Calculated properties

crystal & symmetry & system & method & result \\
\hline
trigonal HgZn₂S₂Se & P3m1, no. 156 & - & DFT-PBEsol & V/N 22.2 A^3/atom \\
hexagonal BaAl₂Ga₂O₇ & P6₃/m, no. 176 & - & DFT-PBEsol & heat of formation -2.61 eV per atom \\
mitrofanovite Pt₃Te₄ & R-3m, no. 166 & Fe dopant on a Pt site (next to 3 Pt and 3 Te), site fraction 1/12 & DFT (r2SCAN) & density of electronic states g(E) within roughly 0.4 eV on either side of the Fermi level 0.331 states/eV per atom; spin polarisation near the Fermi level -0.89 %; total spin moment per cell 2.953 μ_B; maximum site-projected spin moment 3.143 μ_B \\
tetragonal BaCuAs(110) surface & I4₁md, no. 109 & 7.8 Å thick layer & HISS & calculated band gap 1.24 eV \\